DFT results

When SrSnHfZrO6 (R3m) is calculated with DFT-PBE (remark: doubtful), the average electron effective mass is 0.93 mₑ.

When Ti$_2$CN (Pmmn, no. 59) (+1.6% uniaxial strain along [100]) is calculated with MACE-MPA-0 (machine-learned potential), the volume per atom is 9.9 Å3/atom.

When SnGe$_2$Si$_3$N$_8$ (Pm, no. 6) (at 15 GPa) is calculated with HSE06@PBE, the calculated lowest direct band-gap energy E$_{dir}$ is 4.096 eV.

We ran SevenNet-l3i5 (machine-learned potential) on TiSiC$_2$ (R3m, no. 160) and found that its single-crystal elastic constant C44 is 35.52 GPa and its Poisson's ratio (Voigt–Reuss–Hill average) is 0.331.